DFT results

compound & system & method & remark & Ta 4f binding energy relative to gas-phase TaF₅ (solid referenced to the Fermi level, gas to the vacuum level) [eV] & Ta 4f XPS peak shift on the binding-energy scale, measured from the mean position inside the defect-free electrode [eV] & initial-state (IS) core-level shift ΔE_IS of Ta 4f, with the mean binding energy inside the electrode of the defect-free system taken as zero [eV] & total minus initial-state Ta 4f core-level shift, both measured from the mean line inside the electrode in the defect-free model [eV] \\
\hline
sandwich of non-crystalline HfO₂ between TaN(001) slabs (oxygen content raised by 4.8 atoms per nm²) & Ta atom (bonded to 5 N at 1.90 to 2.42 Å; 1.9 Å from the defect's centre; in the electrode's outer plane) at an O vacancy (2.0 Å into the amorphous HfO2 from the electrode's outer plane) in a stack & PBEsol ΔSCF on r²SCAN geometries & atoms' shifts narrowly missed their lab check; one small model of the interface; the stack has a lower, rebuilt form; includes a wider rearrangement of the stack; atoms move off their sites & -11.34 & 0.05 & -0.18 & 0.23 \\